Relaxed structures from a DFT study of these cases:
- Si(NCO)4 adsorbed on a full inhibitor layer of butanethiol (bound by BuSH → C4H9S* + ½ H2; 6.1 per nm²) on bare Cu(111)
- the reaction [C4H9S]* + Si(NCO)4 → NCO* + [C4H9S]Si(NCO)3 at a full inhibitor layer of butanethiol (bound by BuSH → C4H9S* + ½ H2; 6.1 per nm²) on bare Cu(111)
- the reaction Si(NCO)4 → Si(NCO)3* + NCO* at a full inhibitor layer of butanethiol (bound by BuSH → C4H9S* + ½ H2; 6.1 per nm²) on bare Cu(111)
- Si(NCO)4 adsorbed on a full inhibitor layer of butanethiol (bound by BuSH → C4H9S* + ½ H2; 6.1 per nm²), less one molecule per cell, on bare Cu(111)
- the reaction [C4H9S]* + Si(NCO)4 → NCO* + [C4H9S]Si(NCO)3 at a full inhibitor layer of butanethiol (bound by BuSH → C4H9S* + ½ H2; 6.1 per nm²), less one molecule per cell, on bare Cu(111)
- the reaction Si(NCO)4 → Si(NCO)3* + NCO* at a full inhibitor layer of butanethiol (bound by BuSH → C4H9S* + ½ H2; 6.1 per nm²), less one molecule per cell, on bare Cu(111)

They can include metastable forms and reference structures, such as a clean host or a free molecule. Learned potentials proposed many of the starting structures, and made any amorphous part.

A slab (C36Cu108H72N4O4S8Si), relaxed in r2SCAN+rVV10 with the first 54 atoms held:
233
Lattice="13.0813 0 0 -6.5407 11.3288 0 0 0 30" pbc="T T F"
Cu 2.907 0 6
Cu 7.267 0 6
Cu 11.628 0 6
Cu 0.727 1.259 6
Cu 5.087 1.259 6
Cu 9.448 1.259 6
Cu -1.454 2.518 6
Cu 2.907 2.518 6
Cu 7.267 2.518 6
Cu 0.727 3.776 6
Cu 5.087 3.776 6
Cu 9.448 3.776 6
Cu -1.454 5.035 6
Cu 2.907 5.035 6
Cu 7.267 5.035 6
Cu -3.634 6.294 6
Cu 0.727 6.294 6
Cu 5.087 6.294 6
Cu -1.454 7.553 6
Cu 2.907 7.553 6
Cu 7.267 7.553 6
Cu -3.634 8.811 6
Cu 0.727 8.811 6
Cu 5.087 8.811 6
Cu -5.814 10.07 6
Cu -1.453 10.07 6
Cu 2.907 10.07 6
Cu 1.454 0 8.056
Cu 5.814 0 8.056
Cu 10.174 0 8.056
Cu -0.727 1.259 8.056
Cu 3.634 1.259 8.056
Cu 7.994 1.259 8.056
Cu 1.454 2.518 8.056
Cu 5.814 2.518 8.056
Cu 10.174 2.518 8.056
Cu -0.727 3.776 8.056
Cu 3.634 3.776 8.056
Cu 7.994 3.776 8.056
Cu -2.907 5.035 8.056
Cu 1.454 5.035 8.056
Cu 5.814 5.035 8.056
Cu -0.727 6.294 8.056
Cu 3.634 6.294 8.056
Cu 7.994 6.294 8.056
Cu -2.907 7.553 8.056
Cu 1.454 7.553 8.056
Cu 5.814 7.553 8.056
Cu -5.087 8.811 8.056
Cu -0.727 8.811 8.056
Cu 3.634 8.811 8.056
Cu -2.907 10.07 8.056
Cu 1.454 10.07 8.056
Cu 5.814 10.07 8.056
Cu 2.17 1.246 10.136
Cu 6.533 1.247 10.14
Cu 10.888 1.241 10.131
Cu -0.003 2.524 10.104
Cu 4.355 2.503 10.074
Cu 8.718 2.524 10.117
Cu 6.546 3.746 10.093
Cu 10.879 3.74 10.099
Cu 2.171 3.752 10.105
Cu -0.011 5.024 10.088
Cu 4.334 5.024 10.086
Cu 8.716 5.024 10.107
Cu -2.205 6.305 10.096
Cu 2.171 6.295 10.101
Cu 6.545 6.301 10.092
Cu -0.003 7.525 10.1
Cu 4.357 7.544 10.076
Cu 8.718 7.523 10.121
Cu -2.194 8.809 10.133
Cu 2.17 8.803 10.133
Cu 6.533 8.803 10.141
Cu -4.358 10.067 10.098
Cu 0.001 10.063 10.097
Cu 4.365 10.063 10.102
Cu -2.175 11.312 10.105
Cu 2.183 11.312 10.095
Cu 6.544 11.317 10.096
Cu -1.468 5.023 12.041
Cu 0.74 1.283 12.148
Cu 9.447 1.277 12.146
Cu 2.93 2.572 12.141
Cu 5.098 3.796 12.097
Cu 2.966 5.025 12.12
Cu 7.229 5.025 12.098
Cu 5.099 6.253 12.1
Cu -1.463 7.471 12.141
Cu 2.929 7.478 12.136
Cu -3.637 8.776 12.15
Cu 0.737 8.773 12.147
Cu -5.811 10.128 12.139
Cu -1.447 10.108 12.15
Cu 2.919 10.116 12.148
Cu 0.731 11.257 12.137
Cu 5.094 11.271 12.141
Cu 5.092 1.282 12.155
Cu -1.458 2.573 12.152
Cu 7.242 2.598 12.188
Cu 0.721 3.772 12.164
Cu 9.443 3.777 12.218
Cu 0.719 6.285 12.153
Cu 9.443 6.271 12.224
Cu 7.24 7.452 12.188
Cu 5.089 8.771 12.159
Cu -3.623 11.265 12.154
N 1.441 5.027 13.629
S 7.912 1.221 13.885
S 3.55 1.268 13.905
S 12.307 1.277 13.9
S -0.789 8.764 13.893
S 3.522 8.783 13.901
S 7.898 8.826 13.883
S 9.529 5.015 14.142
H -1.31 5.859 14.499
H -1.354 4.086 14.556
C 2.021 5.132 14.686
C -1.862 4.997 14.889
H 9.774 0.43 15.191
H -3.306 9.562 15.202
H 5.335 0.396 15.261
H 1.071 0.614 15.29
C 9.042 1.225 15.349
H 5.311 2.164 15.28
H 9.561 2.189 15.32
H 0.874 2.37 15.28
H -3.593 7.815 15.349
H 0.882 7.773 15.32
H 5.309 7.917 15.266
H 1.011 9.534 15.281
H 5.26 9.683 15.294
C 4.689 1.271 15.368
C 0.34 1.42 15.376
C 0.31 8.702 15.383
C -4.072 8.799 15.361
C 4.649 8.78 15.372
O 2.579 5.242 15.72
H 5.155 5.933 16.343
H 5.67 4.253 16.412
C -1.895 5.051 16.403
H 0.046 5.952 16.55
H 7.725 0.081 16.605
H 3.227 0.362 16.641
C 8.255 1.04 16.631
H 0.073 4.21 16.58
H 7.51 6.05 16.628
C 3.828 8.745 16.647
C -4.869 9.031 16.63
H 3.122 9.584 16.636
H -5.314 10.034 16.61
H 12.069 0.381 16.67
C 3.883 1.242 16.652
C -0.469 1.333 16.655
H 7.484 1.814 16.702
H 3.227 2.12 16.696
H 11.849 2.119 16.663
H -2.447 5.941 16.729
H 3.225 7.83 16.673
H -1.265 7.994 16.663
H 7.374 8.329 16.668
C -0.514 8.792 16.652
H -1.073 9.735 16.651
H 10.641 4.186 16.8
C -0.475 5.08 16.958
C 5.611 5.181 16.987
H 8.308 3.946 17.173
C 6.984 5.6 17.479
H 9.924 0.322 17.791
H 5.462 0.36 17.823
H -3.175 9.573 17.847
H 5.341 9.71 17.837
H 1.199 0.701 17.858
C 9.154 1.099 17.863
C 4.762 1.199 17.898
C 0.398 1.445 17.907
H 5.375 2.106 17.942
H 9.694 2.053 17.866
H 0.898 2.421 17.919
H 0.863 7.737 17.926
H -3.561 7.868 17.874
H 5.355 7.963 17.946
C 0.349 8.704 17.907
C 4.689 8.831 17.903
C -4.012 8.867 17.881
H 1.139 9.459 17.853
C 7.816 4.437 18.02
H 6.886 6.384 18.236
S 4.292 4.894 18.259
H 7.149 3.69 18.459
C -0.405 5.107 18.475
H 9.515 5.625 18.67
H 0.631 5.152 18.817
H -0.859 4.215 18.913
H -0.929 5.975 18.882
H 3.291 0.197 19.142
C 8.843 4.858 19.06
H 3.152 9.733 19.14
H 12.228 0.258 19.227
C 8.379 0.947 19.164
C 3.94 1.076 19.174
C -0.4 1.253 19.19
H 7.465 8.332 19.23
C -0.451 8.897 19.189
C 3.855 8.898 19.176
C -4.806 9.061 19.165
H -0.909 9.888 19.225
H -5.26 10.054 19.209
H 1.303 11.324 19.205
H 7.635 1.74 19.259
H 3.298 1.952 19.306
H 11.871 1.983 19.264
H 3.277 7.98 19.309
H -1.258 8.164 19.267
H 9.459 4.014 19.381
H 8.352 5.266 19.946
H 9.037 0.995 20.034
H 4.574 0.976 20.057
H 0.231 1.369 20.073
H 0.182 8.791 20.072
H -4.178 8.942 20.05
H 4.481 9.042 20.058
Si 5.003 4.901 20.226
N 6.008 3.609 20.69
N 5.858 6.295 20.673
N 3.562 4.814 21.138
C 2.467 4.312 21.175
C 6.212 2.616 21.331
O 1.399 3.859 21.273
C 6.026 7.286 21.329
O 6.462 1.643 21.924
O 6.239 8.261 21.93

A slab (C29Cu108H63NOS7), relaxed in r2SCAN+rVV10 with the first 54 atoms held:
209
Lattice="13.0813 0 0 -6.5407 11.3288 0 0 0 30" pbc="T T F"
Cu 2.907 0 6
Cu 7.267 0 6
Cu 11.628 0 6
Cu 0.727 1.259 6
Cu 5.087 1.259 6
Cu 9.448 1.259 6
Cu -1.454 2.518 6
Cu 2.907 2.518 6
Cu 7.267 2.518 6
Cu 0.727 3.776 6
Cu 5.087 3.776 6
Cu 9.448 3.776 6
Cu -1.454 5.035 6
Cu 2.907 5.035 6
Cu 7.267 5.035 6
Cu -3.634 6.294 6
Cu 0.727 6.294 6
Cu 5.087 6.294 6
Cu -1.454 7.553 6
Cu 2.907 7.553 6
Cu 7.267 7.553 6
Cu -3.634 8.811 6
Cu 0.727 8.811 6
Cu 5.087 8.811 6
Cu -5.814 10.07 6
Cu -1.453 10.07 6
Cu 2.907 10.07 6
Cu 1.454 0 8.056
Cu 5.814 0 8.056
Cu 10.174 0 8.056
Cu -0.727 1.259 8.056
Cu 3.634 1.259 8.056
Cu 7.994 1.259 8.056
Cu 1.454 2.518 8.056
Cu 5.814 2.518 8.056
Cu 10.174 2.518 8.056
Cu -0.727 3.776 8.056
Cu 3.634 3.776 8.056
Cu 7.994 3.776 8.056
Cu -2.907 5.035 8.056
Cu 1.454 5.035 8.056
Cu 5.814 5.035 8.056
Cu -0.727 6.294 8.056
Cu 3.634 6.294 8.056
Cu 7.994 6.294 8.056
Cu -2.907 7.553 8.056
Cu 1.454 7.553 8.056
Cu 5.814 7.553 8.056
Cu -5.087 8.811 8.056
Cu -0.727 8.811 8.056
Cu 3.634 8.811 8.056
Cu -2.907 10.07 8.056
Cu 1.454 10.07 8.056
Cu 5.814 10.07 8.056
Cu 6.534 1.248 10.138
Cu 10.889 1.244 10.133
Cu 2.171 1.25 10.132
Cu -0.002 2.525 10.1
Cu 4.355 2.505 10.073
Cu 8.719 2.524 10.114
Cu 6.545 3.749 10.092
Cu 10.884 3.746 10.098
Cu 2.172 3.759 10.113
Cu -0.017 5.027 10.096
Cu 4.324 5.026 10.098
Cu 8.718 5.027 10.105
Cu -2.199 6.306 10.095
Cu 2.171 6.293 10.112
Cu 6.544 6.302 10.091
Cu -0.001 7.527 10.101
Cu 4.356 7.545 10.075
Cu 8.719 7.528 10.114
Cu -2.192 8.81 10.135
Cu 2.172 8.803 10.133
Cu 6.534 8.805 10.138
Cu -4.358 10.071 10.094
Cu 0.001 10.063 10.096
Cu 4.366 10.066 10.102
Cu -2.172 11.312 10.103
Cu 2.184 11.312 10.094
Cu 6.544 11.318 10.097
Cu 0.741 1.284 12.145
Cu 5.093 1.285 12.15
Cu 9.45 1.272 12.143
Cu 2.929 2.576 12.142
Cu 5.099 3.8 12.097
Cu -1.477 5.029 12.072
Cu 7.236 5.028 12.096
Cu 5.101 6.255 12.097
Cu -1.458 7.479 12.146
Cu 2.931 7.48 12.143
Cu -3.634 8.786 12.144
Cu 0.742 8.775 12.145
Cu -5.806 10.126 12.139
Cu 2.922 10.115 12.146
Cu -3.62 11.27 12.144
Cu 0.735 11.261 12.135
Cu 5.096 11.27 12.146
Cu -1.456 2.578 12.152
Cu 7.244 2.599 12.185
Cu 0.71 3.773 12.157
Cu 9.452 3.768 12.202
Cu 2.962 5.029 12.172
Cu -3.629 6.29 12.201
Cu 0.711 6.286 12.162
Cu 7.244 7.456 12.18
Cu 5.092 8.772 12.154
Cu -1.445 10.113 12.153
N 1.456 5.025 13.624
S 7.922 1.236 13.886
S 3.542 1.279 13.901
S 12.298 1.258 13.895
S -0.775 8.795 13.897
S 3.536 8.786 13.905
S 7.911 8.822 13.886
S 9.51 5.031 14.091
C 1.613 5.012 14.822
H -1.435 5.914 14.846
H -1.452 4.136 14.878
C -2.029 5.035 15.118
H 9.675 2.186 15.218
H 5.305 2.27 15.215
H -3.391 7.938 15.232
H -3.397 9.713 15.238
H 1.002 9.703 15.24
H 1.007 0.402 15.256
H 9.711 0.412 15.259
H 5.355 0.503 15.277
C 9.063 1.289 15.34
C 4.697 1.372 15.347
H 0.951 2.169 15.299
H 5.297 7.842 15.253
H 0.951 7.938 15.341
C -4.024 8.822 15.337
H 5.337 9.612 15.263
C 0.344 1.263 15.365
C 4.685 8.74 15.357
C 0.341 8.844 15.375
O 1.762 4.999 15.993
C -0.465 1.214 16.645
C 8.271 1.306 16.632
C 3.9 1.393 16.637
H 3.225 2.256 16.635
C -2.427 5.067 16.585
C -4.816 8.812 16.63
C 3.887 8.752 16.647
C -0.474 8.933 16.649
H -5.514 9.657 16.636
H -1.076 9.849 16.636
H 12.01 0.3 16.661
H 7.587 0.449 16.652
H 3.262 0.502 16.679
H -1.174 2.049 16.661
H 7.641 2.202 16.659
H 3.221 7.883 16.673
H 7.653 7.905 16.671
H -1.186 8.101 16.685
H 3.241 9.638 16.663
H 10.013 4.203 16.801
H -3.05 5.952 16.767
H -0.594 5.934 17.316
H -0.612 4.192 17.354
C -1.236 5.074 17.536
H 9.809 0.379 17.818
H 5.498 0.601 17.842
H 9.851 2.125 17.842
H 5.405 2.348 17.841
H 5.471 9.603 17.832
H 1.133 9.727 17.84
H -3.29 9.783 17.798
H 1.141 0.445 17.853
C 0.421 1.27 17.886
C 9.17 1.268 17.864
C 4.794 1.44 17.872
H 1.016 2.19 17.859
H 5.413 7.855 17.871
H -3.226 8.038 17.857
H 0.995 7.984 17.899
C 4.783 8.751 17.882
C -3.918 8.887 17.861
C 0.407 8.908 17.895
C -1.678 5.11 18.993
H 12.108 0.293 19.235
H 7.718 0.407 19.23
H 3.401 0.482 19.235
C -0.377 1.208 19.181
C 8.384 1.272 19.168
C 3.999 1.396 19.17
H 3.311 2.243 19.237
H 7.765 2.169 19.248
H -2.295 4.241 19.237
H -2.28 6 19.199
C 3.989 8.809 19.181
C -4.704 8.9 19.165
C -0.396 9.015 19.184
H 3.372 9.71 19.225
H -5.382 9.756 19.208
H -0.986 9.936 19.208
H -1.066 2.054 19.255
H 3.322 7.949 19.27
H 7.771 7.996 19.266
H -1.089 8.177 19.284
H -0.825 5.118 19.674
H 9.049 1.244 20.034
H 4.656 1.427 20.041
H -4.04 8.956 20.03
H 0.278 1.234 20.054
H 4.649 8.814 20.051
H 0.257 9.015 20.06

A molecule (C7H9N3O3SSi), relaxed in r2SCAN+rVV10:
24
C7H9N3O3SSi
C 0.785 1.716 -2.983
C 0.405 0.837 -1.8
C -1.102 0.721 -1.62
C -1.525 -0.167 -0.461
S -1.106 0.579 1.179
H 1.868 1.783 -3.092
H 0.378 1.321 -3.916
H 0.399 2.729 -2.855
H 0.844 1.244 -0.884
H 0.828 -0.165 -1.933
H -1.539 1.717 -1.495
H -1.546 0.301 -2.531
H -1.058 -1.151 -0.533
H -2.605 -0.312 -0.446
Si 0.195 -0.87 1.953
O 0.482 1.001 5.424
C 0.54 0.342 4.467
N 0.649 -0.372 3.507
O 3.399 -0.26 -0.247
C 2.5 -0.646 0.385
N 1.593 -1.109 1.022
O -2.39 -3.759 2.534
C -1.483 -3.068 2.298
N -0.51 -2.414 2.03
